Formula, Symmetry, System, Functional, Remark, Result
Al2Ti, Fm-3m, -, GGA-PBE, -, DOS within ~0.2 eV of EF 0.661 states/eV per atom; mean Fermi velocity ⟨vF⟩ 4.078 10⁵ m/s
rock-salt lutetium bismuthide, "Fm-3m, No. 225", "(001)-oriented surface, d_slab = 6.2 Å", GGA-PBE, doubtful, DOS within ~0.2 eV of EF 0.090 states/eV per atom